Within r2SCAN, LaPt2Al2 (space group I4/mmm) is found to have a ΔEf of -1.21 eV/atom.
Y₃Ru₄Zn₂Sn₅ intermetallic (space group Immm, orthorhombic) was studied in r2SCAN, where its ΔEf equals -0.44 eV/atom.